## H interstitial in 4:1:1 (In:Ga:Zn) amorphous In-Ga-Zn oxide, mean value over samples
HSE06 + transition-state theory with r²SCAN prefactors results
remark: a learned potential made the glass; the activation energy is too high, to judge by measurements
log D (base 10, D in cm²/s) for the +1 charge state at 100 °C: -19.5
log D (base 10, D in cm²/s) for the +1 charge state at 200 °C: -15.6
log D (base 10, D in cm²/s) for the +1 charge state at 300 °C: -13.1
log D (base 10, D in cm²/s) for the +1 charge state at 400 °C: -11.3

## vitreous Si3N4, one He atom, most stable site in a single supercell, center 2.45 Å from the nearest unperturbed host atom, shortest guest–host distance d(He–N) = 2.49 Å
r²SCAN+rVV10 results
remark: not checked against measurements; a learned potential made the glass
insertion energy (from the gas phase, negative when bound): 0.18 eV
ΔZPE of dissolution: 0.05 eV

## amorphous InGaZnO4 surface with OH at an areal density of 6.9 nm⁻², Ta atom (in C10H31N5Ta; bonded to 5 N, and to O of the surface) of reacted Ta(NMe2)5 (turned into C10H31N5Ta (with H from the slab, on Ga and O)), at a coverage of 0.86/nm²
PBEsol ΔSCF on r²SCAN+rVV10 geometries results
remark: its lab check passed, but had no case like this; one small patch, and a learned potential made the glass; the surface is metastable, as it has a lower form; its calibration, in a metal, may not carry over; other products may be lower; less sure for a transition metal in a compound
Ta 4f7/2 core ionization energy (relative to the vacuum level of the surface with no adsorbate, calibrated using one experimental peak): 29.46 eV

## vapor-phase abstraction reaction of Ti(CH3)Cl3 with hydrogen atoms producing Ti(CH3)Cl2 and HCl
r²SCAN-D4//ωB97X-D3(BJ) results
remark: the same calculation in ωB97M-V missed its lab check on activation energies; the saddle lies below the separated products; a far lower saddle may exist
Δ‡H at 298 K (doublet PES, referenced to separated reactants): -8.8 kJ mol⁻¹

## XeF2 on clean Ta-terminated θ-TaN(0001), coverage 1.12 per nm², reacted: split into Xe (on Ta) and 2 × F (on Ta), 2 Xe-F bonds opened
r²SCAN+rVV10 results
remark: this method missed its lab check; the surface is metastable, as it has a lower form
adsorption energy of the reacted state relative to the gas-phase molecule (negative if exothermic): -9.38 eV

## reaction Al(N(CH3)2)I* → Al(N(CH3)2)* + I* on Al-terminated θ-CuAl2(001)
r²SCAN+rVV10//rev-vdW-DF2 results
remark: the same calculation in rev-vdW-DF2 missed its lab check; the surface itself rearranges
ETS − EIS, with the adsorbed reactant as initial state: 0.61 eV

## elementary step PH2* → PH* + H* at the Al/Co-terminated (110) surface of CoAl
harmonic transition-state theory on RPBE//rev-vdW-DF2 results
log10 of the forward rate coefficient in s⁻¹ at 200 °C: 10.8
log10 of the forward rate coefficient in s⁻¹ at 300 °C: 11.2
log10 of the forward rate coefficient in s⁻¹ at 400 °C: 11.5
log10 of the reverse rate constant in s⁻¹ at 300 °C, per site at unit coverages: 8.3

## clean Ru(0001), reaction Ru(tmm)(CO)3 → Ru(tmm)(CO)2* + CO* (Ru(tmm)(CO)3 = tricarbonyl(trimethylenemethane)ruthenium) at a full inhibitor layer of methanesulfonic acid (bound by MeSO3H → CH3SO3* + ½ H2; 5.7 per nm²), surface cell area 1.57 nm²
rev-vdW-DF2//r²SCAN+rVV10 results
remark: not checked against measurements; a structure isn't fully relaxed; an inhibitor lifts off the surface, over an unknown barrier; from a constrained structure, not a true saddle; includes a rearrangement of the surface; the inhibitors move aside, over an unknown barrier
saddle-point energy relative to the isolated reactants: 4.42 eV
activation barrier relative to the adsorbed state: 4.75 eV
TS energy on the inhibited surface relative to that on the uninhibited surface, each at its best site: 7.76 eV

## F_i in an m-HfO2(001) stack with TaC(001) electrodes on both sides, N = 7.5×10¹³ cm⁻², 2.3 Å from the electrode's outermost plane at interface 1
LAK results
remark: one site in one model
defect-induced gain in Bader electrons of the electrode: -0.48
Bader partial charge of F: -0.83 e

## amorphous HfO2 with 5.0 S-for-O substitutions per nm² on its originally clean surface, reaction O(surface) + H2S(g) → S(surface) + H2O(g), 1.20 nm² supercell
rev-vdW-DF2//r²SCAN+rVV10 results
remark: not checked against measurements; a rebuilt layer, which a real surface needn't reach; one patch of a glass that a learned potential made
avg. reaction energy, zero to current coverage: 0.19 eV
mean energy of reaction for raising the coverage from 2.5 per nm² to this value: 0.46 eV

## Si(100)-(2×1), with one OH and one H on each dimer, and every OH on the same side of the row, band of the bend of SiH bonded to three Si (4 modes per cell) at the reacting site before the step O-H* + MoO2Cl2 → O-MoO2Cl* + HCl, 1.2 nm² cell
r²SCAN+rVV10 results
position of the band's lowest-lying mode in the harmonic approximation: 599 cm^-1
highest harmonic frequency in the band: 625 cm^-1

## amorphous indium gallium zinc oxide with an atomic ratio of In:Ga:Zn = 4:2:3, O atom (neighbours Zn at 1.87 Å (which has 3 O), In at 2.08 Å (4 O), In at 2.17 Å (6 O); 2.66 Å from the defect) at an O vacancy (charge +1; the missing O was bonded to 2 In and 2 Zn; nearest metals In at 1.9 Å, Zn at 2.2 Å, In at 2.3 Å, Zn at 2.6 Å and In at 3.4 Å)
r2SCAN results
remark: not checked against measurements; a learned potential made the glass; this form is never the stable one in HSE06
isotropic ¹⁷O hyperfine constant a_iso: -41.0 MHz
smallest-magnitude principal value of the ¹⁷O hyperfine tensor: -29.8 MHz
¹⁷O hyperfine principal value (intermediate in magnitude): -29.9 MHz
¹⁷O HFC tensor principal value of greatest magnitude: -63.5 MHz